First-principles data

Calculations on AgNi$_{2}$F$_{6}$ in P$\bar{1}$, no. 2 with HSE06 yield a theoretical band gap of 1.92 eV.
Calculations on La$_{3}$SnO in P$\bar{1}$, no. 2 with HSE06 yield a theoretical band gap of 0.00 eV.
With HSE06, we obtain for CaMn$_{4}$S$_{8}$ in R$\bar{3}$m, no. 166 a theoretical band gap of 0.00 eV.
With HSE06, we obtain for BeCr$_{2}$S$_{4}$ in Fd$\bar{3}$m, no. 227 a theoretical band gap of 2.17 eV.
With r2SCAN, we obtain for ThNiPH in P4/nmm, no. 129 a theoretical band gap of 0.00 eV.
With HSE06, we obtain for Cs2KPuCl6 in P21/c a theoretical band gap of 3.77 eV.
Calculations on Sc$_{2}$Se$_{2}$S in C2/m, no. 12 with HSE06 yield a theoretical band gap of 1.71 eV.
Calculations on MgGe$_{2}$ in R$\bar{3}$m, no. 166 with r2SCAN yield a theoretical band gap of 0.00 eV.
With HSE06, we obtain for Rb$_{2}$Zn$_{3}$F$_{8}$ in C2/m, no. 12 a theoretical band gap of 6.55 eV.
With HSE06, we obtain for LaSc2Se4 in Cmcm a theoretical band gap of 0.00 eV.
With HSE06, we obtain for C12H18N8O2 in P-1 a theoretical band gap of 5.06 eV.
With r2SCAN, we obtain for YTi2Pd8 in C2/m a theoretical band gap of 0.00 eV.